orthorhombic Sc₂Cu₃Ga in Fmmm by r2SCAN => imaginary part of the interband dielectric function at 3 eV 8.8, imaginary part of the interband dielectric function at 5 eV 8.8
tetragonal Ti₃Co₂Rh in P4/mmm by r2SCAN => imaginary part of the interband dielectric function at 3 eV 25, imaginary part of the interband dielectric function at 5 eV 11
tetragonal CuNiTe₂ in P4̄m2 by r²SCAN+rVV10 => imaginary part of the interband dielectric function at 3 eV 5.6, imaginary part of the interband dielectric function at 5 eV 7.2
Hf9Mo4B in P63/mmc by r2SCAN => imaginary part of the interband dielectric function at 0.5 eV 75, imaginary part of the interband dielectric function at 0.75 eV 52, imaginary part of the interband dielectric function at 1 eV 46, imaginary part of the interband dielectric function at 1.25 eV 35, imaginary part of the interband dielectric function at 1.5 eV 32, imaginary part of the interband dielectric function at 2 eV 26